compound & symmetry & case & method & remark & result \\
\hline
monoclinic zirconium dioxide & - & F–Sr defect pair (F$_{\mathrm{O}}$–Sr$_{\mathrm{Zr}}$) & HSE06 & the host may rearrange around F_O–Sr_Zr(+2); the host may rearrange around Sr_Zr(+2) & complex binding energy (energy released on pairing) for Fermi level at the host's own trapped hole's level 0.43 eV \\
monoclinic hafnia & - & C–Zr defect pair (C$_{\mathrm{O}}$–Zr$_{\mathrm{Hf}}$) & HSE06 & - & complex binding energy (energy released on pairing) for C$_{\mathrm{O}}^{••••}$ + Zr$_{\mathrm{Hf}}^{×}$ -> (C$_{\mathrm{O}}$-Zr$_{\mathrm{Hf}}$)$^{••••}$ 0.04 eV; complex binding energy (energy released on pairing) for C$_{\mathrm{O}}^{•••}$ + Zr$_{\mathrm{Hf}}^{×}$ -> (C$_{\mathrm{O}}$-Zr$_{\mathrm{Hf}}$)$^{•••}$ 0.05 eV; complex binding energy (energy released on pairing) for C$_{\mathrm{O}}^{•}$ + Zr$_{\mathrm{Hf}}^{×}$ -> (C$_{\mathrm{O}}$-Zr$_{\mathrm{Hf}}$)$^{•}$ 0.11 eV; complex binding energy (energy released on pairing) for C$_{\mathrm{O}}$′′ + Zr$_{\mathrm{Hf}}^{×}$ -> (C$_{\mathrm{O}}$-Zr$_{\mathrm{Hf}}$)′′ 0.11 eV \\
α-Al2O3 & R-3c & C on O's site next to interstitial Cu & r²SCAN & a level of C_O–Cu_i may be missing & complex binding energy (energy released on pairing) for C$_{\mathrm{O}}^{×}$ + Cu$_{\mathrm{i}}^{•}$ -> (C$_{\mathrm{O}}$-Cu$_{\mathrm{i}}$)$^{•}$ 1.97 eV; complex binding energy (energy released on pairing) for C$_{\mathrm{O}}$′ + Cu$_{\mathrm{i}}^{•}$ -> (C$_{\mathrm{O}}$-Cu$_{\mathrm{i}}$)$^{×}$ 2.08 eV; complex binding energy (energy released on pairing) for C$_{\mathrm{O}}$′′ + Cu$_{\mathrm{i}}^{•}$ -> (C$_{\mathrm{O}}$-Cu$_{\mathrm{i}}$)′ 2.48 eV \\
alpha-quartz silica & No. 154 & S–Cu defect pair (S$_{\mathrm{O}}$–Cu$_{\mathrm{i}}$) & PBE0 & the host may rearrange around S_O–Cu_i(-1); the host may rearrange around Cu_i(-1) & complex binding energy (energy released on pairing) for S$_{\mathrm{O}}^{×}$ + Cu$_{\mathrm{i}}$′ -> (S$_{\mathrm{O}}$-Cu$_{\mathrm{i}}$)′ 0.62 eV \\
tetragonal HfSiO$_{4}$ (hafnium silicate) & No. 141 & Si–Ti defect pair (Si$_{\mathrm{Hf}}$–Ti$_{\mathrm{Hf}}$) & r²SCAN & the host may rearrange around Si_Hf–Ti_Hf(+2); the host may rearrange around Si_Hf(+2) & complex binding energy (energy released on pairing) for Si$_{\mathrm{Hf}}^{••}$ + Ti$_{\mathrm{Hf}}^{×}$ -> (Si$_{\mathrm{Hf}}$-Ti$_{\mathrm{Hf}}$)$^{••}$ 0.36 eV \\
silicon-I & - & N–O defect pair (N$_{\mathrm{Si}}$–O$_{\mathrm{i}}$) & r²SCAN & - & complex binding energy (energy released on pairing) for N$_{\mathrm{Si}}^{•}$ + O$_{\mathrm{i}}^{×}$ -> (N$_{\mathrm{Si}}$-O$_{\mathrm{i}}$)$^{•}$ 0.80 eV; complex binding energy (energy released on pairing) for N$_{\mathrm{Si}}^{×}$ + O$_{\mathrm{i}}^{×}$ -> (N$_{\mathrm{Si}}$-O$_{\mathrm{i}}$)$^{×}$ 0.96 eV; complex binding energy (energy released on pairing) for N$_{\mathrm{Si}}$′ + O$_{\mathrm{i}}^{×}$ -> (N$_{\mathrm{Si}}$-O$_{\mathrm{i}}$)′ 0.92 eV \\
beta-Ga2O3 & C2/m & Be on Ga's site next to Ti on Ga's site & HSE06 & - & complex binding energy (energy released on pairing) for E$_{F}$ = E$_{v}$ + E$_{g}$/2 0.62 eV; complex binding energy (energy released on pairing) for n-type limit, E$_{F}$ = E$_{c}$ 0.08 eV; complex binding energy (energy released on pairing) for neutral defects 2.95 eV \\
HfZrO4 & Pc & Mg on Hf's site next to W on Hf's site, an ordered alloy & HSE06 & some electrons of Mg_Hf–W_Hf(-5) may be the host's own; Mg_Hf–W_Hf(-5) may not be converged; some electrons of W_Hf(-3) may be the host's own & complex binding energy (energy released on pairing) for Mg$_{\mathrm{Hf}}$′′ + W$_{\mathrm{Hf}}$′′′ -> (Mg$_{\mathrm{Hf}}$-W$_{\mathrm{Hf}}$)′′′′′ -0.67 eV \\
rhombohedral perovskite LAO & - & N–vacancy defect pair (N$_{\mathrm{O}}$–V$_{\mathrm{O}}$) & r²SCAN & N_O–v_O(+5) may not be converged & complex binding energy (energy released on pairing) for N$_{\mathrm{O}}^{•••}$ + V$_{\mathrm{O}}^{••}$ -> (N$_{\mathrm{O}}$-V$_{\mathrm{O}}$)$^{•••••}$ -0.54 eV \\
wurtzite gallium nitride & - & B–O defect pair (B$_{\mathrm{Ga}}$–O$_{\mathrm{N}}$) & r²SCAN & - & complex binding energy (energy released on pairing) for B$_{\mathrm{Ga}}^{×}$ + O$_{\mathrm{N}}^{•}$ -> (B$_{\mathrm{Ga}}$-O$_{\mathrm{N}}$)$^{•}$ 0.51 eV \\